Computed values

Crystal & Space group & Method & Remark & net magnetic moment μ [μB per atom] \\
\hline
U$_3$Hf$_5$C$_8$ & C2/m & DFT-r2SCAN & the magnetic order is undecided & 0.00 \\
KSc$_3$S$_5$ & Pnma & DFT-r2SCAN & - & 0.00 \\
Ba$_3$O$_2$(O$_2$) & Cmcm & DFT-r2SCAN & - & 0.00 \\
Mo3N4 & P63mc & DFT-r2SCAN & - & 0.00 \\
MgSnO$_3$ & P2$_1$/c & DFT-r2SCAN & - & 0.00 \\
Sc$_5$As$_2$S & Pnma & DFT-r2SCAN & - & 0.00 \\
Ti3Cd2B4 & Immm & DFT-r2SCAN & - & 0.00 \\
Hf$_5$Si$_4$ & Pnma & DFT-r2SCAN & - & 0.00 \\
PdHgAl & P4mm & DFT-r2SCAN & - & 0.00 \\
Hf$_3$N$_4$ & Fd$\bar{3}$m & DFT-r2SCAN & - & 0.00 \\
GdSI & Pmmn & vdW-DF-cx & - & 0.00 \\
K$_2$Na$_4$Ba$_3$O$_6$ & P$\bar{3}$m1 & r²SCAN+rVV10 & - & 0.00 \\
Ti$_3$Au$_2$ZnAl$_6$ & P4/mmm & r²SCAN+rVV10 & - & 0.00 \\
Pd2Ta5Mo2N6 & P3m1 & r²SCAN+rVV10 & - & 0.00 \\
TiSe3 & P21/m & rev-vdW-DF2 & - & 0.00 \\
SrPoO$_3$ & P2$_1$2$_1$2$_1$ & DFT-r2SCAN & - & 0.00 \\
CsAsS$_3$ & P2$_1$ & r²SCAN+rVV10 & - & 0.00 \\
Si$_3$C$_3$H$_4$ & C222$_1$ & DFT-r2SCAN & - & 0.00 \\
YMnZr$_5$Mo$_{11}$O$_{48}$ & Cm & r²SCAN+rVV10 & - & 0.00 \\
ordered Ba$_{0.25}$Sr$_{0.75}$Ni & P3m1 & DFT-r2SCAN & the magnetic order is undecided & 0.00 \\
CuInTiS4 & P4122 & r²SCAN+rVV10 & - & 0.00 \\
NiIr3Zn4 & Im-3m & DFT-r2SCAN & - & 0.08 \\
HfTiV$_2$Si$_2$ & Pmma & DFT-r2SCAN & - & 0.00 \\
MoAlSi & I4mm & DFT-r2SCAN & - & 0.00 \\
Cu2SiO3 & Cmc21 & DFT-r2SCAN & - & 0.00 \\
NiV2O6 & C2/m & r²SCAN+U & the magnetic order is undecided & 0.22 \\
Ti4ON3 & R-3m & DFT-r2SCAN & - & 0.00 \\
CoNi$_2$OsIr$_2$Pt$_4$ & P4mm & DFT-r2SCAN & the magnetic order is undecided & 0.00 \\
TlBa$_2$F$_7$ & R$\bar{3}$ & SCAN & - & 0.00 \\
Na$_5$In$_2$Ga$_3$O$_{10}$ & I$\bar{4}$ & r²SCAN+rVV10 & - & 0.00 \\
Cu$_2$FeS$_3$ & Imm2 & DFT-r2SCAN & - & 0.00 \\
Ta$_3$Ag$_2$Au$_2$ & I4/mmm & DFT-r2SCAN & - & 0.00 \\